Simulation summary

formula, system, method, remark, result
α-cristobalite SiO2(101) slab bearing 4.9 single silanols (≡Si-OH) per square nanometer of surface, "band of the rock of CH3 bonded to N (mixed with the bend of OH bonded to Si; umbrella of CH3 bonded to Si; the highest in wavenumber of 4 such; one mode per cell) at the reacting site after the step O-H* + SiMe2(NMe2)2 → O-SiMe2(NMe2)* + HNMe2, lateral cell size 1.6 nm²", r2SCAN+rVV10, the product may have lower forms, assigned motion's contribution to the vibrational band 30 %
"GaN in the flat-layer P6_3/mmc-type hexagonal structure (planarity imposed), 8.33% of cation sites occupied by Sc", "epitaxially strained to the (0001) plane of the wurtzite phase at -3% biaxial strain, single Ga44Sc4N48 SQS", r2SCAN+rVV10, not checked against measurements, lattice parameter a 3.109 Å; unit-cell edge c 5.838 Å